Calculated properties

- Pb2MnBr6 (space group No. 12): r2SCAN+U+rVV10 hole density of states mass 7.0 m_e, effective density of valence states at 300 K 4.6e+20 per cm³, distance to the next valence band of its spin 0.00 eV
- PdPuI6 (space group No. 12): r2SCAN+rVV10 hole density of states mass 6.8 m_e, effective density of valence states at 300 K 4.4e+20 per cm³, distance to the next valence band of its spin 0.04 eV
- Pd(SO4)2·2H2O (space group No. 14): r2SCAN+rVV10 hole density of states mass 17 m_e, effective density of valence states at 300 K 1.8e+21 per cm³, distance to the next valence band 0.00 eV
- Tl2(OH)Cl (space group No. 11): r2SCAN+rVV10 hole density of states mass 4.5 m_e, effective density of valence states at 300 K 2.4e+20 per cm³, distance to the next valence band 0.10 eV
- Ba(NH3)2Se2 (space group P-1): r2SCAN+rVV10 hole density of states mass 4.1 m_e, effective density of valence states at 300 K 2.1e+20 per cm³, distance to the next valence band 0.33 eV
- Tl2TiI4Cl2 (space group No. 12): r2SCAN+rVV10 hole density of states mass 2.2 m_e, effective density of valence states at 300 K 8.4e+19 per cm³, distance to the next valence band 0.21 eV
- TaOI2 (space group No. 12): r2SCAN+rVV10 hole density of states mass 3.8 m_e, effective density of valence states at 300 K 1.8e+20 per cm³, distance to the next valence band 0.26 eV
- Cu2Se3O6 (space group No. 2): r2SCAN+rVV10 hole density of states mass 3.9 m_e, effective density of valence states at 300 K 2e+20 per cm³, distance to the next valence band of its spin 0.00 eV
- AsP3 (space group No. 8): r2SCAN+rVV10 hole density of states mass 1.4 m_e, effective density of valence states at 300 K 4e+19 per cm³, distance to the next valence band 1.38 eV
- USnS4 (space group No. 12): r2SCAN+rVV10 hole density of states mass 2.4 m_e, effective density of valence states at 300 K 9.2e+19 per cm³, distance to the next valence band 0.97 eV
- CuCrP2S6 (space group P21/c): r2SCAN+rVV10 hole density of states mass 3.7 m_e, effective density of valence states at 300 K 1.8e+20 per cm³, distance to the next valence band of its spin 0.04 eV
- CaSb2F8 (space group No. 12): r2SCAN+rVV10 hole density of states mass 5.8 m_e, effective density of valence states at 300 K 3.5e+20 per cm³, distance to the next valence band 0.44 eV
- PbReO4F (space group No. 12): r2SCAN+rVV10 hole density of states mass 2.7 m_e, effective density of valence states at 300 K 1.1e+20 per cm³, distance to the next valence band 0.55 eV
- CdGe5Br12 (space group No. 12): r2SCAN+rVV10 hole density of states mass 4.5 m_e, effective density of valence states at 300 K 2.4e+20 per cm³, distance to the next valence band 0.00 eV
- iron oxychloride (space group No. 59): r2SCAN+U+rVV10 hole density of states mass 2.5 m_e, effective density of valence states at 300 K 9.9e+19 per cm³, distance to the next valence band of its spin 0.06 eV
- InBrCl4 (space group No. 15): r2SCAN+rVV10 hole density of states mass 8.2 m_e, effective density of valence states at 300 K 5.9e+20 per cm³, distance to the next valence band 0.00 eV
- AgTaBr6 (space group C2/m): r2SCAN+rVV10 hole density of states mass 2.0 m_e, effective density of valence states at 300 K 7e+19 per cm³, distance to the next valence band 0.81 eV
- C4H12AlLi (space group No. 14): r2SCAN+rVV10 hole density of states mass 15 m_e, effective density of valence states at 300 K 1.5e+21 per cm³, distance to the next valence band 0.00 eV
- SrSb2O4 (space group No. 12): r2SCAN+rVV10 hole density of states mass 2.6 m_e, effective density of valence states at 300 K 1.1e+20 per cm³, distance to the next valence band 0.11 eV
- TaOAt2 (space group No. 12): r2SCAN+rVV10 hole density of states mass 0.85 m_e, effective density of valence states at 300 K 2e+19 per cm³, distance to the next valence band 0.14 eV
- MgScInSe3 (space group No. 63): r2SCAN+rVV10 hole density of states mass 2.0 m_e, effective density of valence states at 300 K 7.3e+19 per cm³, distance to the next valence band 0.21 eV
- Au(O2)Cl (space group No. 15): r2SCAN+rVV10 hole density of states mass 0.79 m_e, effective density of valence states at 300 K 1.8e+19 per cm³, distance to the next valence band 0.30 eV
- InI2F (space group No. 71): r2SCAN+rVV10 hole density of states mass 3.4 m_e, effective density of valence states at 300 K 1.6e+20 per cm³, distance to the next valence band 0.13 eV
- BaSn2O2(OH)2 (space group P21/m): r2SCAN+rVV10 hole density of states mass 2.8 m_e, effective density of valence states at 300 K 1.2e+20 per cm³, distance to the next valence band 0.55 eV